Calculated properties

An As substitutional on O in wurtzite zinc monoxide (net spin 0 μB at charge +5 and 1 μB at charge +4, in a metastable form at charge +5) was studied in HISS (remark: it has rearranged away from the named sites; one charge is never the lowest (negative U); the same atoms are lower as another defect; an unsure charge correction; from an extrapolated curve; such values missed their lab check), where its Franck–Condon energy E_FC in final charge state +4, from the ground-state geometry of initial charge state +5 equals 2.15 eV.